With RPBE, we obtain for silicon carbide (F-43m) (under hydrostatic tension) a σ_hyd (tensile, mean linear strain 0.8%) of 4.69 GPa, a σ_hyd (tensile, mean linear strain 2%) of 10.8 GPa, a σ_hyd (tensile, mean linear strain 4%) of 19.1 GPa, a σ_hyd (tensile, mean linear strain 6%) of 25.2 GPa, a σ_hyd (tensile, mean linear strain 8%) of 29.6 GPa and a σ_hyd (tensile, mean linear strain 10%) of 32.5 GPa.